Compound & Symmetry & System & Theory & Remark & Result \\
\hline
In-Ga-Zn oxide (amorphous, 3:1:1 metal atomic ratio) & - & In atom (bonded to 6 O; 4.00 Å from the defect) at an O vacancy (charge 0; the missing O was bonded to 3 In and 1 Ga; nearest metals In at 2.1 Å, In at 2.1 Å, Ga at 2.2 Å, In at 2.4 Å and In at 2.6 Å) & r²SCAN & such values missed their lab check, which had only other elements; a learned potential made the glass; it may ionize in a larger cell & quadrupole coupling C_Q of ¹¹⁵In 257 MHz; field-gradient asymmetry η 0.69 \\
monoclinic HfO2 & - & Hf_i, net spin 1 μB at charge +1 and 0 μB at charge 0, in a metastable form at charge 0 & HISS & the host also self-traps holes; such values missed their lab check & emission width at 0 K (hole capture at charge 0) 0.47 eV \\
AlN & P63mc & wurtzite structure, under a constant hydrostatic tension of 2 GPa, in shear on (0001) along [1-100], other stresses relaxed, stress and strain counted from the hydrostatic state & r²SCAN & - & strain enthalpy (at 21% shear strain) 158.0 meV/atom; strain enthalpy (at 24.5% shear strain) 206.8 meV/atom; strain enthalpy (at 28% shear strain) 258.1 meV/atom; strain enthalpy (at 29.6% shear strain) 282.0 meV/atom; strain enthalpy (at 31.5% shear strain) 309.9 meV/atom; strain enthalpy (at 35% shear strain) 357.8 meV/atom \\
Mo & Im-3m & Ga on Mo's site at the coherent twin boundary on (112) & r²SCAN & - & Bader charge of Ga (on the site nearest the fault plane) -0.23 e; distance from Ga to its nearest atom (on the site nearest the fault plane) 2.754 Å; Bader charge of Ga (far from the fault) -0.21 e; distance from Ga to its nearest atom (far from the fault) 2.755 Å; relaxation volume (far from the fault) -1.2 Å³ \\
ZrAl3-type Pd3In & I4/mmm & r2SCAN structure & PBEsol & - & mean Fermi velocity 5.59 ×10⁵ m/s \\
gas-phase dissociative ionization e⁻ + Zn(OiPr) → Zn + OiPr⁺ (rearranged) + 2 e⁻ & - & - & B2GP-PLYP-D3(BJ)//ωB97X-D3(BJ) & not checked against measurements & thermochemical threshold energy at 0 K 6.93 eV \\
Mo in place of one Al atom 2.4 Å below the Al(111) surface & - & - & BEEF-vdW on rescaled rev-vdW-DF2 geometries & the same calculation in rev-vdW-DF2 missed its lab check on pure metals & substitution energy (Mo taken from solid Mo, Al returned to solid Al) -0.58 eV; segregation energy (from the like site 4.7 Å deep, negative if this site is favored) 0.38 eV \\
V2N & P-31m & neutral N vacancy, the lowest of the inequivalent N sites, removed N referred to the pure element & r²SCAN+rVV10 on rescaled r²SCAN geometries & not checked against measurements & formation energy 3.8 eV \\